Computed values

formula; symmetry; method; remark; B_0 [GPa]; experimental value
trigonal Mn3PtNi2Sb3; #156; SevenNet-0 (machine-learned potential); -; 104; -
orthorhombic CdBe4STe4; #44; MACE-MPA-0+D3(BJ) (machine-learned potential); -; 64; -
trigonal Ga2AlAs2Sb; #156; DFT-PBEsol; -; 63; -
cubic CaIn; #221; DFT (r2SCAN); -; 38; -
zinc-blende GaSb; -; DFT (r2SCAN); -; 52; bulk modulus = 56.5 GPa
tetragonal HfTi2N2O; #107; DFT-PBEsol; -; 260; -
fluorite-type PtSn2; #225; DFT-PBEsol; -; 106; -
cubic ErZnPb; #216; SevenNet-l3i5 (machine-learned potential); not the ground state; 65; -
rhombohedral CsRbH2; #166; PBE+D3; -; 10; -
rock-salt InN; #225; DFT (r2SCAN); -; 186; bulk modulus = 163 GPa (rock-salt, high-pressure phase, zero-pressure value, energy-dispersive XRD)
trigonal Al2NP; #156; DFT-PBE; -; 106; -
monoclinic AlInCu2; #10; SevenNet-l3i5 (machine-learned potential); doubtful: it relaxed to a cell whose proportions differ from the given one's by over 8%; 91; -
monoclinic P2Se3; #14; PBE+D3(BJ); -; 21; -
rhombohedral ScInAl2O6; #146; DFT-PBEsol; -; 186; -
rhombohedral Zn3CdSnSiO8; #160; MACE-MPA-0 (machine-learned potential); -; 151; -
rhombohedral Hg7S2Se5; #160; MACE-MPA-0 (machine-learned potential); -; 41; -